Computed values

formula, symmetry, system, functional, remark, γ_surf [J m⁻²]
monoclinic Sc2Rh3Ga9, C2/c, (10-1) surface, r2SCAN meta-GGA, -, 1.49
tetragonal AgCu2VTe4, P-42m, (112) surface, r²SCAN+rVV10, may be polar, 0.64
Li2BaSrSb2, P-3m1, (01-11) surface, r2SCAN meta-GGA, may be polar, 0.75
chalcopyrite MgSnP2, -, (103) surface, r²SCAN+rVV10, -, 0.97